Crystal & Symmetry & Method & States at the Fermi level [per eV per atom] \\
\hline
rhombohedral V$_{9}$W$_{4}$ & No. 166 & r2SCAN & 0.57 \\
tetragonal Sc$_{4}$RuPt$_{3}$ & No. 123 & r2SCAN & 0.46 \\
tetragonal Mg$_{4}$HfAu$_{5}$ & No. 123 & r2SCAN & 0.34 \\
PtZnBi & F-43m & r2SCAN & 0.32 \\
tetragonal Sr$_{2}$PdAg$_{3}$Zn$_{4}$ & No. 115 & r2SCAN & 0.44 \\
trigonal BaSrCu$_{2}$P$_{2}$ & No. 164 & r2SCAN & 0.12 \\
tetragonal RhSnIrO$_{6}$ & No. 102 & r2SCAN & 0.15 \\
tetragonal Sr$_{2}$Pd$_{4}$Ga$_{3}$Al & No. 115 & r2SCAN & 0.50 \\
monoclinic La$_{2}$VN$_{3}$ & No. 15 & r2SCAN & 0.30 \\
cubic Ta$_{6}$SnSb & No. 200 & r2SCAN & 0.74 \\
orthorhombic CrAu$_{14}$Al & No. 38 & r2SCAN & 0.30 \\
orthorhombic YCoGe & No. 62 & r2SCAN & 0.46 \\